Calculated properties

The Nb–Si complex (Nb_Hf–Si_Hf) in baddeleyite-type HfO2 (charge -1, spin 1, about C1 symmetry, nucleus: Hf with 7 O at 2.04 to 2.27 Å, 3.3 Å from the atom with the most spin) was studied in hybrid DFT (HSE06) (remark: hardly checked against measurements for such a metal; the isotropic part lacks core polarization), where its Hf-177 isotropic HFCC equals 3.89 MHz and its dipolar ¹⁷⁷Hf hyperfine coupling constant T (A∥ = a_iso + 2T) equals -0.16 MHz. Within PBEsol on HSE06 geometries, the N–Na complex (N_O–Na_Mg) in rock-salt MgO (charge +3, spin 1/2, about C1 symmetry, nucleus: O with 6 Mg at 1.89 to 2.22 Å, 2.98 Å from the atom with the most spin) is found to have a Fermi contact hyperfine coupling a_iso of ¹⁷O of -0.75 MHz, an anisotropic ¹⁷O hyperfine coupling constant b (A∥ = a + 2b) of -1.62 MHz, an electric quadrupole interaction constant eQV_zz/h of O-17 of 0.40 MHz and a Voronoi spin population of the atom of 0.009 electrons. the first-order saddle point on the gas-phase protolysis pathway from WCl5F + HF to WCl4F2 + HCl (via the spin-singlet route) was studied in ωB97X-D3(BJ), where its d(W–Cl) of the breaking bond equals 2.71 Å, its MBO(W–Cl) for the breaking bond equals 0.52, its d(H–F) of the breaking bond equals 1.21 Å, its MBO(H–F) for the breaking bond equals 0.36, its distance between the W and F atoms of the bond being made equals 2.12 Å and its MBO(W···F) for the bond being formed equals 0.53. Within DFT (r2SCAN), a F-on-C substitution adjacent to a vanadium-on-Si substitution in 4H-SiC (space group P63mc, no. 186) (minimum-energy configuration at every charge state) (remark: not checked against measurements) is found to have an Ω_rel at q = 0 of 9.3 Å^3, a strain derivative of the formation energy in charge state 0 under tensile biaxial strain in the (001) plane of -70 meV/%, a strain derivative of the defect formation energy for uniaxial stress along [100] (tensile strain positive), charge state 0, minimum over defect orientations of -70 meV/% and a strain sensitivity of the defect formation energy under [100] uniaxial tensile stress, signed maximum over orientations (q = 0) of 56 meV/%. The reaction O-Ti(C5Me5)(OMe)2* + H2O → O-Ti(C5Me5)(OH)(OMe)* + MeOH (co-reactant's ligand exchange; following O-H* + Ti(C5Me5)(OMe)3 → O-Ti(C5Me5)(OMe)2* + MeOH; the grafted Ti is bonded to one O of the surface) on hydroxylated anatase TiO2(001), OH_t density = 4.7 nm⁻² (t = terminal) (surface cell area 1.28 nm²) was studied in ωB97M-V//r2SCAN+rVV10 (remark: r2SCAN+rVV10 missed its lab check on barriers), where its activation barrier relative to the adsorbed state equals 0.80 eV, its transition state energy with respect to the isolated reactants equals -0.05 eV, its barrier for the back reaction of the adsorbed products equals 0.20 eV and its overall kinetic barrier for reaction and desorption (largest cumulative climb between any state and a later one) equals 0.81 eV. The reaction O-H* + B(NMe2)3 → O-B(NMe2)2* + HNMe2 (first ligand exchange) on (0001) surface of α-Al2O3, hydroxylated with 15.3 bridging OH per nm² (1.37 nm² surface cell) was studied in r2SCAN+rVV10, where its top of the slab's occupied states referenced to vacuum before the step equals -5.57 eV, its vacuum-referenced LUMO level of the slab prior to the reaction equals -0.60 eV and its Δμ⊥ per cell (TS minus unreacted surface, positive toward vacuum) equals 0.14 e Å. Within DFT (r2SCAN), an ordered alloy with Be substituting for 1 of 16 Mo atoms in Mo (space group Im-3m, no. 229) (uncharged Mo15Be ordered cell, symmetry Pm-3m, pulled along [100] under uniaxial stress) is found to have an elastic strain energy per atom under a tensile strain of 13.8% of 220.5 meV/atom and an elastic strain energy per atom under a tensile strain of 15% of 249.0 meV/atom. Within LC-ωPBE-D3(BJ)/SMD//B3LYP-D4, the aqueous cleavage of the Si-N bond of Si(NHSiH3)2(NH2)-NH2 (a cluster model of silicon nitride) by H2F3⁻ (3 further explicit waters, etchant at 1 mol/L, associative path) (remark: this method missed its lab check) is found to have a ΔGRC relative to isolated reactants (T = 25 °C) of -2.4 kJ/mol, an activation free energy from the separated reactants to the first transition state (Si–F bond formation) at 25 °C of 13.5 kJ/mol, a Gibbs free energy change for forming the intermediate adduct from the separated reactants at 25 °C of -41.2 kJ/mol, a ΔG‡(TS2) with respect to the separated reactants for Si–N bond scission at 25 °C of -13.9 kJ/mol and a Gibbs free energy of the product complex relative to the separated reactants at 25 °C of -83.9 kJ/mol. Within PBEsol on rescaled r2SCAN geometries, a free-standing 0.78 nm thick (110) film of TaN (space group Fm-3m) (5 atomic layers, 300 K, current along [001]) (remark: not checked against measurements) is found to have a ballistic electrical conductance per unit width with a rigid -0.2 eV shift of the Fermi level of 9.25 G₀/nm, a ballistic electrical conductance per unit width with a rigid -0.1 eV shift of the Fermi level of 8.14 G₀/nm, a ballistic electrical conductance per unit width with a rigid +0.1 eV shift of the Fermi level of 7.65 G₀/nm and a ballistic electrical conductance per unit width with a rigid +0.2 eV shift of the Fermi level of 7.57 G₀/nm. The Li–O complex (Li_Ga–O_N) in wurtzite GaN (space group P63mc, no. 186) (charge 0, spin 1/2, about Cs symmetry, nucleus: N with 3 Ga at 1.94 Å, with the most spin) was studied in hybrid DFT (HSE06), where its smallest-magnitude principal value of the ¹⁴N hyperfine tensor equals -7.55 MHz, its ¹⁴N HFC principal value Aii (second largest in magnitude) equals -7.55 MHz, its ¹⁴N hyperfine A-tensor eigenvalue with the largest absolute value equals 101 MHz and its core contribution to A_iso(¹⁴N) equals -36.7 MHz. Within DFT-PBEsol, the band of the bend of OH bonded to Si (the lower in wavenumber of 2 such; one mode per cell) at the reacting site after the step O-Ru(EtCp)* + N2H4 → O-Ru(NHNH2)* + EtCpH (earlier: Ru(EtCp)(dmpd) binds at O-H and loses dmpd as Hdmpd; dmpd = 2,4-dimethylpentadienyl) on OH-terminated α-cristobalite SiO2(101) with 4.9 single Si-OH groups per nm² (1.6 nm² supercell) (remark: such values missed their lab check in r2SCAN+rVV10; the product may have lower forms) is found to have a ν̃_harm of 1081 cm^-1. The Li–N complex (Li_Ga–N_O) in monoclinic Ga2O3 (q = +2, 3-coordinate O and 4-coordinate Ga sites, point group C1) was studied in PBEsol at r2SCAN's lattice, where its ⟨d(N–O)⟩ (defect N, 2 neighbors, 80-site cell, 1 k-point) equals 1.343 Å and its d_min(Li–O) at the defect (80-atom host supercell, 1 k-point) equals 1.752 Å. Within DFT (r2SCAN), NbAl3 (space group I4/mmm, no. 139) (D0_22, constant P = 4 GPa, tension ∥ [100], other stress components relaxed, stress and strain relative to the hydrostatically compressed cell) (remark: past the first instability in r2SCAN) is found to have a strain enthalpy at 15% tensile strain of 213.6 meV/atom, a strain enthalpy at 16.2% tensile strain of 243.4 meV/atom and a strain enthalpy at 17.5% tensile strain of 270.1 meV/atom. Within RPBE, P transport along the Σ9 (221) symmetric [1-10]-tilt grain boundary in face-centered cubic Rh (remark: the same calculation in r2SCAN missed its lab check) is found to have a total activation energy for diffusion along [1-10] of 0.69 eV and a total activation energy for diffusion along [11-4] of 2.71 eV. Within HSE06 on r2SCAN geometries, an O atom (bonded to 3 In and 1 Ga; 2.85 Å from the defect) at an O vacancy holding one H (charge +1; as H on metal; the missing O was bonded to 2 In and 2 Ga; nearest metals Ga at 1.8 Å, In at 2.2 Å, Ga at 2.3 Å, In at 2.4 Å and Ga at 3.4 Å) in amorphous In-Ga-O with In:Ga = 2:1 (remark: such values missed their lab check; a learned potential made the glass; the structure isn't a minimum in HSE06) is found to have a ¹⁷O C_Q of -2.74 MHz. Within r2SCAN+rVV10, Pd_5 cluster supported on a MoSe2 monolayer (minimum-energy configuration found, non-reacted with the surface) (remark: this method missed its lab check) is found to have an Eb = [n E_adatom/slab − E_cluster/slab − (n − 1) E_slab]/n of 0.32 eV, an energy cost of splitting off one atom as an isolated adatom of 0.57 eV, a cluster binding energy per atom with respect to atoms in vacuum (> 0 if bound) of 2.80 eV and a dissociation energy into adsorbed 3-atom and 2-atom clusters of 0.97 eV. Within PBE0-D3(BJ) on r2SCAN+rVV10 geometries, the reaction Ga-O + CH3OH → Ga-OCH3 + H-O of one molecule with one Ga-O bond in amorphous-phase InGaZnO4 (one scissile bond of 1.84 Å selected for a low-lying transition state, with 4 O around the target Ga and 3 Ga around the leaving O, whose other bonds are at 114° and 152° to it) (remark: not checked against measurements; a learned potential made the glass; the search is unsure in glasses with a metal) is found to have a pre-reaction complex (PRC) formation energy from the free gas molecule and the empty glass host of 0.48 eV. an O vacancy with added 2 H near the interface of amorphous HfO2 on amorphous SiO2 (model 2) (0.3 Å into the amorphous HfO2 from interface 1) was studied in DFT (r2SCAN) (remark: one site in one model; not checked against measurements), where its Eb (positive = bound) vs. 2 isolated interstitial H atoms 3.9 Å into a-SiO2, EF at the CBM of a-HfO2 equals -0.61 eV. Within DFT (r2SCAN), V2AlC (space group P63/mmc, no. 194) (MAX phase, relaxed shear along [2-1-10] on (0001)) is found to have a relative volume change at 15.8% shear strain of 2.0 % and a relative volume change at 17.5% shear strain of 2.5 %. Within r2SCAN+rVV10//rev-vdW-DF2, Si3H8* → SiH3SiH2* + SiH3* on F-precovered, Si-terminated Mo3Si(110) (14.8 F/nm²) (1.35 nm² surface supercell) (remark: the same calculation in rev-vdW-DF2 missed its lab check on clean surfaces' barriers; the surface itself rearranges; the layer rearranges into a higher form than its reference, and a lower one may exist; the layer rearranges into a lower form than its reference; the layer has a lower arrangement that the search missed; counts from the reactant's rearranged layer; the top may be too high, as its layer is in a higher form than the reactant's; may include a further rebuilding of the surface; the barrier may be too low, as DFT didn't follow the whole path; an earlier saddle may be higher) is found to have a transition-state energy relative to the separately adsorbed products of 3.27 eV. one Sc atom filling a single Al vacancy 2.1 Å beneath the Al/Co-terminated (110) facet of CoAl was studied in rev-vdW-DF2, where its Sc height above the topmost atoms of the clean surface equals -2.03 Å, its Sc off-centering distance equals 0.09 Å, its d_min(Sc–Co) equals 2.45 Å, its d_min(Sc–Al) equals 2.85 Å, its Bader net atomic charge Q(Sc) equals 1.26 e and its max. host atom displacement equals 0.15 Å. Sn-on-Zn substitutional defect near the amorphous Al2O3/amorphous InGaZn4O7 heterointerface (at a depth of 0.3 Å in amorphous Al2O3 from interface 2, 3-fold coordinated by O) was studied in TASK (remark: one site in one model; the same calculation in HSE06 missed its lab check), where its effective correlation energy U_eff at charge state +1 equals -0.16 eV. Within hybrid DFT (HSE06), the Ga–N complex (Ga_In–N_O) in bixbyite In2O3 (space group Ia-3, no. 206) (minimum-energy configuration at every charge state) (remark: the supercell may bias an open shell's anisotropy; its two charges lie on unlike sites or axes; not checked against measurements) is found to have a (0/-1) charge transition level above the VBM at -1.5% hydrostatic volume change of 2.066 eV, a (0/-1) charge transition level above the VBM at +1.5% hydrostatic volume change of 2.036 eV, a charge transition level ε(0/-1) relative to the VBM at -2% biaxial strain in the (001) plane, most favorable defect orientation of 2.108 eV, a charge transition level ε(0/-1) relative to the VBM at +2% biaxial strain in the (001) plane, most favorable defect orientation of 2.063 eV, an ε(0/-1) − E_VBM for the lowest-energy orientation under [110] uniaxial stress at -1% strain of 2.053 eV and an ε(0/-1) − E_VBM for the lowest-energy orientation under [110] uniaxial stress at +1% strain of 2.063 eV. Interstitial Rh in diamond cubic Si (space group Fd-3m) (charge +1, spin 1, about Td symmetry, nucleus: Si with 4 Si at 2.35 Å, 4.75 Å from the atom with the most spin, mean of 4 alike) was studied in r2SCAN on HSE06 geometries, where its Voronoi spin population of the atom equals -0.001 electrons. A surface O atom (bonded to 2 H and Al; donating an H bond to F, donating an H bond to O; level with the adsorbate-free surface's top heavy atom) beside reacted HF (split into F (with no bond to the surface) and H (on O)) on AlN(0001), with OH on three in four of the top Al atoms and H2O on the rest (coverage 1.00 per nm²) was studied in PBEsol ΔSCF on r2SCAN+rVV10 geometries (remark: its lab check passed, but had no case like this; the slab has an unscreened polarization field; the surface is metastable, as it has a lower form; the slab's own field lowers the top's lines by roughly 0.55 eV against the substrate's; other products may be lower), where its O 1s BE (vs. E_vac of the adsorbate-free surface, one-point calibration to experiment) equals 537.55 eV. The solute Mo on the (111) surface of Ir (space group Fm-3m) (unreconstructed, with the B step (close-packed, with a triangular microfacet), on the vicinal (332) surface with terraces 12.5 Å wide, one Mo per 8.1 Å of step, with Mo in place of a top-layer Ir atom at the step's foot) was studied in r2SCAN+rVV10 on rescaled PBEsol geometries, where its μ(Mo) equals 0.0 μB. the gas-phase reaction of IrH(PF3)3 with HCl giving the oxidative-addition product IrH2Cl(PF3)3 was studied in transition-state theory with Eckart tunneling on ωB97M-V//ωB97X-D3(BJ) (remark: this method missed its lab check on rates; may be far slower at low pressure), where its log10 of the reaction efficiency k/k_coll at 100 °C in the high-pressure limit equals -4.6, its log10 of the reaction efficiency k/k_coll at 200 °C in the high-pressure limit equals -4.6, its log10 of the reaction efficiency k/k_coll at 300 °C in the high-pressure limit equals -4.6 and its log10 of the reaction efficiency k/k_coll at 400 °C in the high-pressure limit equals -4.6. Within one-shot HSE06 on r2SCAN+rVV10 orbitals and geometries, a free-standing 4-cation-layer (0001) slab of hexagonal P-3m1 La2O3 (1 NH3 adsorbed per side per 53 Å², (2×2) surface unit cell, indices of the 3.9 × 3.9 × 6.1 Å bulk cell) (remark: this method missed its lab check; sensitive to the arrangement of H; the k-mesh can miss a band edge) is found to have an average bulk-referenced IP of the two surfaces of 5.29 eV. the SiH2(GeH3)-GeH3 + H2O2 reaction in water (Si–Ge bond oxidation, cluster model of SiGe) (stepwise oxidation mechanism, 6 additional explicit waters, etchant concentration 1 mol/L) was studied in PBE0-D3(BJ)/SMD//B3LYP-D4 (remark: this method missed its lab check; in ωB97M-V/SMD it lies below a neighboring minimum, so is no barrier from that side), where its ΔG_TS1 referenced to the separate reactants (Si–O bond making and H transfer, T = 25 °C) equals 85.8 kJ/mol. Within r2SCAN with semicore states, a Zn atom (bonded to 4 O at 1.89 to 2.00 Å) in amorphous In-Zn-O with In:Zn = 1:3 (undefected host, quenched structure no. 7) (remark: such values missed their lab check; a learned potential made the glass) is found to have a C_Q (e²qQ/h) of ⁶⁷Zn of -16.4 MHz. Within r2SCAN+rVV10, tetragonal SrTiO3(001) in a reconstructed, hydroxylated SrO-terminated form with OH shared between two Sr and lattice OH, after Br substitution of 0.8 OH nm⁻² (surface unit cell of 1.21 nm²) is found to have a Q_Bader (mean) of added Br bound to 2 Sr of -0.80 e and a mean bonded Br-Sr interatomic distance, added Br attached to 2 Sr of 3.161 Å. Within hybrid DFT (HSE06), F on Se's site in orthorhombic Sb2Se3 (space group Pnma) (on the 4c site with 3 Sb neighbours at a mean 2.87 Å) is found to have a nearest-neighbour F–Sb distance, charge state +1 of 1.99 Å, a F displacement from the ideal lattice site, charge state +1 of 0.68 Å, a nearest-neighbour F–Sb distance, charge state -1 of 1.98 Å and a F displacement from the ideal lattice site, charge state -1 of 1.16 Å.